One impact of a neutral 5 eV H atom on structurally rearranged model of a-Si3N4 with F and NH species (incident along the surface normal, on a trajectory passing 1.77 Å from the H atom 0.7 Å above the top and 1.30 Å from the N atom at the top, substrate at 0 K) was studied in r2SCAN molecular dynamics (remark: not checked against measurements; the error in the total energy is over a tenth of the energy lost; one trajectory, not a mean; a learned potential made the glass), where its kinetic energy of the scattered H equals 4.30 eV and its retained energy fraction of reflected H equals 86.1 %.